SnZrHfO6 (space group P2_1/c); r²SCAN+rVV10; formation energy ΔEcp relative to the most competing phases 22 meV/atom
O4Al4F16 (space group P-1); r²SCAN+rVV10; cell volume per atom 11 A^3/atom
GaZnMn6Nb6Si4 (space group C2/m), (010) face; r2SCAN meta-GGA; vacuum work function 3.9 eV
Cu2MgCaAs2 (space group R-3m); HSE06 hybrid DFT; theoretical Eg (direct) 0.93 eV
Si2O3F2 (space group P6mm), (10-13) surface; r2SCAN meta-GGA; specific surface energy 0.6 J/m2
RuGa2O6 (space group P2_1/c); r2SCAN meta-GGA; theoretical Eg (direct) 0.23 eV
Ir2FeGa (space group Cmcm); r2SCAN meta-GGA; incompressibility 253 GPa
YSr2F7 (space group P6_3/mmc); r2SCAN meta-GGA; cell volume per atom 15 A^3/atom
AmPuTh8La5 (space group P3m1); r2SCAN meta-GGA (remark: the magnetic order is undecided); maximum atomic magnetic moment μ_max 7.08 Bohr magnetons; FM stabilisation energy against the most favourable competing order -51 meV per magnetic atom
GaCoCr2 (space group P4_2/mmc); r2SCAN meta-GGA; cell volume per atom 13 A^3/atom
InScN (space group P3m1); r2SCAN meta-GGA; formation enthalpy -1.1 eV/atom
Sr2(C2O4)(O2) (space group Cmmm); r2SCAN meta-GGA; net spin moment 0.0 μ_B/atom
Au3Ag4Ca3 (space group P2_1/m); r2SCAN meta-GGA; formation enthalpy -0.5 eV/atom
Ti3SiO (space group Cmcm); r2SCAN meta-GGA; mass density 4.81 g/cm³; formation energy ΔEcp relative to the most competing phases -15 meV/atom; energy of cohesion 5.91 eV/atom; density of states at the Fermi level 0.38 per eV per atom
Cu2Pd3La2 (space group Cmcm); r2SCAN meta-GGA; formation enthalpy -0.6 eV/atom
FeCo2Ga4 (space group R-3m); r2SCAN meta-GGA (remark: the magnetic order is undecided); maximum atomic magnetic moment μ_max 2.70 Bohr magnetons; magnetization 0.00 T; magnitude of the spin polarisation P at the Fermi energy 0.00 %; FM stabilisation energy against the most favourable competing order -3.9 meV per magnetic atom